Calculated properties

SOGGA run on Sc₂MnAgC (space group P4/mmm, tetragonal) (remark: not the ground state) finished: density of states N(E) averaged over approximately EF ± 0.2 eV = 0.900 states/eV per atom, spin polarization near EF = -49.72 %, maximum local spin moment = 1.681 μB, MAE per unit volume (positive for easy-axis anisotropy) = -0.988 MJ/m³, M_orb for the most magnetic atomic species = 0.021 μB
WC run on Mg₂YSbO₆ (space group R3, rhombohedral) finished: calculated smallest direct gap = 3.814 eV